In the lab, BN (P63/mmc) shows a bulk modulus of 36.5 GPa (hexagonal (graphite-like), 300 K). Calculations on h-BN with rev-vdW-DF2 yield a bulk elastic modulus of 138 GPa. Calculations on a two-dimensional (2D) nanosheet of WS2 with rev-vdW-DF2 yield an electron work function of 5.84 eV. Calculations on Ta3Nb (Cmmm) with PBE yield a lattice constant a of 3.320 Å, a b-axis length of 4.700 Å, a unit-cell edge length c of 9.367 Å, a crystallographic density Dx of 14.45 g/cm^3 and an avg. NN distance rNN of 2.870 Å. Calculations on a sheet of MoTe2 (-1.6% uniaxial strain in its plane, at right angles to a shortest lattice vector) with LDA yield an electron affinity of 3.86 eV. Calculations on Ga3As2Sb (Pm) with PBE yield an average distance from the Ga site to its 4 nearest neighbors of 2.560 Å. With PBEsol, we obtain for Sr2ZrTiO6 (I4/m) a ΔE relative to P4/mmm of -32.32 meV per atom. With PBE, we obtain for a two-dimensional (2D) nanosheet of VTiSe2Te2 (-2% biaxial strain in its plane) (remark: doubtful) an electron work function of 4.51 eV. With PBE+D3(BJ), we obtain for ReMo2NbS8 (P-6m2) (-0.5% biaxial strain in the (0001) plane) an average volume per atom of 17.4 Å³ per atom. With LDA, we obtain for SrPbP (P-6m2) (at 6 GPa) a near-Fermi-level density of states (DOS, window half-width ≈ 0.2 eV) of 0.387 states/eV per atom and an average Fermi velocity of 6.271 10⁵ m/s. Calculations on Al2YInN4 (P-42m) with PBE0@PBE yield a calculated E_gap of 3.14 eV. With PBEsol, we obtain for PdCo (P3m1) (+0.75% uniaxial strain along [1-100]) an average volume per atom of 12.8 Å³ per atom. Calculations on W2TaTi (Pmmm) with PBE yield an E_f of 0.00 eV per atom.